DFT results

CdAlAsSe [R3m], (11-20) surface, 8.2 Å film | TASK | E_vac − E_VBM: 5.87 eV
hexagonal Ti2Al [P-62m, #189], (10-10) slab, 13.0-Å-thick slab | r2SCAN+D3(BJ)-ATM | near-Fermi-level density of states (DOS, window half-width ≈ 0.2 eV): 0.647 states/eV per atom
monoclinic Sr3Au2Ge2 [C2/m, #12], (001) slab, 21.7-Å-thick slab | PET-OMAD-S (machine-learned potential) | γ_surf: 0.76 J m-2
tetragonal LaY5Al4 [P4/mmm, #123], (110) slab, 5.0-Å-thick slab | DFT-HSE06 (remark: doubtful: it includes the strain energy of another functional's geometry) | γ_surf: 1.04 J m-2
rhombohedral MgBiO3 [R3, #146], point defect Na_Mg (site 2 of 2), 1 of 8 replaced | SCAN | net μ_spin per cell: 1 μ_B | maximum local spin moment: 0.167 μ_B
tetragonal MgCu2SbS4 [I-42m, #121], point defect Au_Cu, 1 of 8 replaced | PET-OMat-S (machine-learned potential) | ΔE_sub: 0.51 eV
hexagonal Ca3InN3 [P63/m, #176], (0001) slab, 10.0-Å-thick slab | DFT-HSE06 | γ_surf: 0.56 J m-2
orthorhombic AgCu4Al3 [Pmma, #51], point defect Pb_Ag, 1 of 4 replaced | DFT-r2SCAN | near-Fermi-level density of states (DOS, window half-width ≈ 0.4 eV): 0.222 states/eV per atom
tetragonal GaAl5P6 [P-4m2, #115], point defect V_P^{0} (site 2 of 3), calculated in a cell of 48 atoms | DD-r2SCANH | calculated E_LUMO − E_HOMO: 0.000 eV | maximum local spin moment: 0.074 μ_B
BeCdSn2As4 [I-4], Si substituting for Sn (site 2 of 2), 1 in 8 | DFT-HSE06 | calculated widest DOS gap near the Fermi level EF: 0.962 eV | calculated E_LUMO − E_HOMO: 0.962 eV
NaTlS3 [Cm], P substituting for S (next to 2 S), 1 in 18 | MACE-MPA-0 (machine-learned potential) | ΔE_sub: -0.34 eV
trigonal Ti2Co2NiSi4 [P-3m1, #164], (11-20) slab, 3.8-Å-thick slab | DFT-HSE06 (remark: doubtful: it includes the strain energy of another functional's geometry) | γ_surf: 1.87 J m-2
monoclinic PtGaS [P21, #4] | r2SCAN+SOC | calculated band gap: 0.34 eV
tetragonal SnGe4SiN8 [I-4, #82], point defect Al_Ge, 1 of 8 replaced | DFT-PBEsol | net μ_spin per cell: 1 μ_B | maximum local spin moment: 0.095 μ_B
tetragonal WPd4 [I4/m, #87] | PET-OMat-S (machine-learned potential) | E_form: -0.13 eV atom⁻¹
Au6Ag2Zn3 [C2/m], (001) surface, 10.3 Å film | DFT-PBEsol (remark: doubtful: this method may have relaxed the cell to another structure than the given one) | near-Fermi-level density of states (DOS, window half-width ≈ 0.2 eV): 0.265 states/eV per atom
PtPd6Cu [P4/mmm], neutral Cu vacancy, 32-atom cell | DFT-r2SCAN | near-Fermi-level density of states (DOS, window half-width ≈ 0.4 eV): 1.445 states/eV per atom
tetragonal K2TeI4 [I4/mmm, #139], point defect V_I^{0}, calculated in a cell of 28 atoms | DFT-HSE06 | calculated widest DOS gap near the Fermi level EF: 1.482 eV | calculated E_LUMO − E_HOMO: 1.482 eV | net μ_spin per cell: 1 μ_B | maximum local spin moment: 0.474 μ_B
cubic UB12 [Fm-3m, #225] | DFT-HSE06 (remark: doubtful: it includes the strain energy of another functional's geometry) | E_form: -0.29 eV atom⁻¹; vs expt.: formation enthalpy = -433.2 kJ/mol (298 K)
RuCoNi [I4mm] | DFT-r2SCAN | volume per atom: 11.8 A^3/atom
tetragonal Hf4NiSi [P4/mcc, #124], point defect Hf_Ni^{0}, calculated in a cell of 24 atoms | DFT-r2SCAN | near-Fermi-level density of states (DOS, window half-width ≈ 0.4 eV): 0.864 states/eV per atom
triclinic GaAl4PAs4 [P1, #1], point defect Sb_As (site 4 of 4), 1 of 12 replaced | DFT-r2SCAN | lattice parameter along the a axis: 4.007 Å | b-axis length: 5.664 Å | length of lattice vector c: 10.60 Å | average distance from the impurity site to the 4 nearest atoms: 2.607 Å | relative change in volume per atom: 1.742 %
trigonal RbGaSbH [P3m1, #156], (11-20) slab, 8.7-Å-thick slab | N12 | electron affinity (EA): 2.24 eV
trigonal Pd3Ni3Ge2Si [P31m, #157], point defect Ge_Ni^{0}, 27-atom supercell, referenced to the pure elements | optPBE-vdW (remark: doubtful: it includes the strain energy of another functional's geometry) | formation energy E_f: 2.87 eV
tetragonal Mg2Ir5B2Ge [P4/mbm, #127] | r2SCAN+D3(BJ)-ATM | near-Fermi-level density of states (DOS, window half-width ≈ 0.4 eV): 0.144 states/eV per atom
tetragonal TiSiSb [P4/nmm, #129] | SOGGA (remark: doubtful: it includes the strain energy of another functional's geometry) | E_form: -0.62 eV atom⁻¹
rhombohedral K4PdAs2 [R-3m, #166], (0001) slab, 9.2-Å-thick slab | DFT-r2SCAN | work function φ: 2.31 eV
beta-PtAl | vdW-DF-cx (remark: doubtful: it includes the strain energy of another functional's geometry) | E_form: -0.93 eV atom⁻¹; vs expt.: PtAl (P213): formation enthalpy = -47.95 kcal/mol (298 K)
cubic IrCo2Ga [F-43m, #216] | vdW-DF | near-Fermi-level density of states (DOS, window half-width ≈ 0.2 eV): 1.149 states/eV per atom | mean Fermi velocity ⟨vF⟩: 1.927 10⁵ m/s | spin polarization around the Fermi energy: -70.29 % | maximum local spin moment: 1.708 μ_B
CaZnO2 [Pnma], neutral O vacancy (5-fold site), 32-atom cell | DFT-r2SCAN | max. displacement of host atoms: 0.258 Å
cubic ZrPdNiSn [F-43m, #216], point defect Hf_Zr, 1 of 8 replaced | r2SCAN+rVV10 | near-Fermi-level density of states (DOS, window half-width ≈ 0.4 eV): 0.469 states/eV per atom
cubic Cs2RuCl6 [Fm-3m, #225], (110) slab, 7.2-Å-thick slab | DFT-PBEsol | γ_surf: 0.11 J m-2